Calculated properties

Compound & Case & Method & Remark & Result \\
\hline
Ge-H cleavage, GeH(SiH$_{3}$)$_{2}$-H cluster for SiGe, HF with H$_{3}$O⁺, aqueous & 3 extra explicit H2O, [preassociated etchant] = 1 M, direct route, no adduct & ωB97M-V/SMD//B3LYP-D4 & this method missed its lab check; the change with temperature is unreliable; ωB97M-V's barriers for Ge and SiGe are far above those from measured etch rates & Gibbs free energy barrier at 80 °C (largest rise from the reactants or any preceding minimum) 147.1 kJ mol⁻¹; log10 k (Eyring, per bond, k in s⁻¹, 80 °C, 1 M preassociated etchant) -8.9 \\
SiH(SiH$_{3}$)$_{2}$-H + HF (Si-H cleavage in water, Si cluster model) & associative pathway, 6 additional explicit waters, etchant concentration 1 mol/L & ωB97M-V/SMD//B3LYP-D4 & this method missed its lab check; the change with temperature is unreliable & Gibbs free energy barrier at 80 °C (largest rise from the reactants or any preceding minimum) 93.4 kJ mol⁻¹; lg(k/s⁻¹) per bond from Eyring theory at 80 °C and c(etchant) = 1 mol/L -1.0 \\